Task: estimate the HSE06+D3(BJ) result for a two-dimensional structure of orthorhombic GeSbTe in Pnna (1 layer).
Answer: electron affinity χ 3.56 eV

Q: What does PBEsol+SOC give for Ni6ZnGa8 in R-3?
A: The density of states N(E) averaged over approximately EF ± 0.4 eV is 0.317 states/eV per atom.